First-principles data

B20 RuGe (P213), interstitial H, in the growth that favours it most
functional: r2SCAN with HSE06 band edges
remark: further charges may be stable
formation energy for EF in the middle of the band gap: 1.24 eV

CaMg2N2 (P-3m1), N vacancy
functional: DD-RSH-CAM
(3+/2+) triple donor level above the valence band: 0.36 eV
(3+/2+) triple donor level below the conduction band: 3.31 eV
(2+/1+) double donor level above the valence band: 1.16 eV
(2+/1+) double donor level below the conduction band: 2.52 eV
(1+/0) donor level above the valence band: 3.66 eV
(1+/0) donor level below the conduction band: 0.02 eV

huntite-type HoAl3(BO3)4, (10-11) facet, O termination above O and Al, from the bulk band edges
functional: r²SCAN
remark: 4f levels left out
ionization energy: 8.1 eV

zinc-blende AlAs (F-43m), oxygen substituting for arsenic complexed with an arsenic vacancy
functional: HSE
remark: the host may rearrange around O_As–v_As(+1); O_As–v_As can rearrange into a lower defect
spin magnetic moment in the +1 charge state: 1 Bohr magnetons